tetragonal Nb2Fe intermetallic in I4/mcm, cobalt atom occupying an iron lattice site (Co_Fe), 1-in-8 replacement / hybrid DFT (HSE06) / energy of substitution: -1.13 eV
ScSbSeTe2, Bi substituting for Se in a sheet, 1 in 4 / PET-OMAD-S (machine-learned potential) / energy of substitution: 2.35 eV
LaYAl2 in P4/mmm, In substituting for Al, 1 in 16 / hybrid DFT (HSE06) / energy of substitution: -0.20 eV
Mn3Co in Pm-3m, Cu substituting for Co, 1 in 8 / MACE-MPA-0 (machine-learned potential) / energy of substitution: 1.27 eV
orthorhombic Mg2Zn3Ga4 intermetallic in Fmmm, indium atom occupying a gallium lattice site (In_Ga), 1-in-16 replacement / PET-OMat-S (machine-learned potential) / energy of substitution: 0.08 eV
L12 TaRh3 in Pm-3m, palladium atom occupying a tantalum lattice site (Pd_Ta), 1-in-8 replacement / DFT (PBEsol) / energy of substitution: 3.35 eV
triclinic Nb3Ni5Sb5 (niobium nickel antimonide) in P1, molybdenum atom occupying a niobium lattice site (Mo_Nb) (site 1 of 2), 1-in-6 replacement / DFT-LDA (remark: doubtful: it includes the strain energy of another functional's geometry) / energy of substitution: 1.52 eV
orthorhombic RbC2N2I3 in Pmmn, tellurium atom occupying an iodine lattice site (Te_I) (1-fold site), 1-in-12 replacement / r²SCAN+rVV10 (remark: doubtful: it includes the strain energy of another functional's geometry) / energy of substitution: 1.24 eV
RuNi4Al5 in P4/mmm, Pb substituting for Al (site 3 of 3), 1 in 20 / hybrid DFT (HSE06) / energy of substitution: 2.68 eV
monoclinic La6GeTe3S2 in C2/m, phosphorus atom occupying a tellurium lattice site (P_Te) (site 2 of 2), 1-in-9 replacement / DFT-LDA (remark: doubtful: it includes the strain energy of another functional's geometry) / energy of substitution: 0.36 eV
orthorhombic Ag3PSe4 in Pmn2_1, aluminum atom occupying a phosphorus lattice site (Al_P), 1-in-4 replacement / DFT (r2SCAN) / energy of substitution: -1.18 eV
trigonal AuSnAs (gold tin arsenide) in P3m1, bismuth atom occupying a tin lattice site (Bi_Sn), 1-in-9 replacement / BEEF-vdW (remark: doubtful: it includes the strain energy of another functional's geometry) / energy of substitution: 0.23 eV